Simulation summary

1. LaDyNi4Ga2 (P-6m2, No. 187): PET-OMat-S (machine-learned potential) lowest zone-center optical phonon frequency (negative if imaginary) 62.45 1/cm
2. CaPtN (P42/mmc, No. 131): GGA-PBEsol lowest zone-center optical phonon frequency (negative if imaginary) 63.08 1/cm
3. Ca4Rh2Au2CN (I4/mmm, No. 139): MACE-MPA-0 (machine-learned potential) lowest zone-center optical phonon frequency (negative if imaginary) 15.15 1/cm
4. La6UO12 (R-3): GGA-PBEsol lowest zone-center optical phonon frequency (negative if imaginary) 90.65 1/cm, mean clamped-ion dielectric constant 4.684, directionally averaged long-wavelength refractive index 2.164, signed birefringence (n_ε − n_ω) -0.064
5. V7Rh (Im-3m, No. 229): HSE06 hybrid DFT lowest zone-center optical phonon frequency (negative if imaginary) 145.3 1/cm
6. Y2VNiO6 (R-3, No. 148): MACE-MPA-0 (machine-learned potential) lowest zone-center optical phonon frequency (negative if imaginary) -48.37 1/cm
7. Zr2Sn (P4/nmm, No. 129): PET-MAD-S 1.6 (machine-learned potential) lowest zone-center optical phonon frequency (negative if imaginary) 73.25 1/cm
8. KAgH3 (I4/mmm, No. 139): GGA-PBEsol lowest zone-center optical phonon frequency (negative if imaginary) 82.39 1/cm
9. TiMn4In (F-43m): GGA-PBEsol lowest zone-center optical phonon frequency (negative if imaginary) 134.5 1/cm
10. Al2In4SbPAs4 (Cm, No. 8): GGA-PBEsol lowest zone-center optical phonon frequency (negative if imaginary) 45.05 1/cm
11. ordered ZnSiAs1.5Sb0.5 (C2, No. 5): GGA-PBEsol lowest zone-center optical phonon frequency (negative if imaginary) 65.42 1/cm
12. BaCaSb (P4/nmm, No. 129): HSE06 hybrid DFT lowest zone-center optical phonon frequency (negative if imaginary) 26.64 1/cm